First-principles data

## (11-20) GeNbRu surface [P-6m2], 8.5 Å thin film
r²SCAN results
DOS near E<sub>F</sub> (about ±0.2 eV): 0.789 states/eV per atom

## α-NbPd<sub>3</sub>, Li substitutional on Pd (LiPd) (site 1 of 2), 16.7% Li substitution
GGA-PBEsol results
DOS near E<sub>F</sub> (about ±0.4 eV): 0.615 states/eV per atom

## La2Cr2C3 [C2/m], Fe substituting for Cr, 1 in 8
LDA results
remark: doubtful: it includes the strain energy of another functional's geometry
ΔE<sub>sub</sub>: 0.17 eV

## Zr<sub>2</sub>Si (dizirconium silicide) [I4/mcm], Ir substitutional on Zr (IrZr), 1-in-16 replacement
r²SCAN results
unit cell dimension a: 6.530 angstrom
unit-cell edge length c: 5.311 angstrom
mean dopant–neighbour distance over the 15 closest atoms: 3.153 angstrom
volumetric strain based on volume per atom: -2.680 %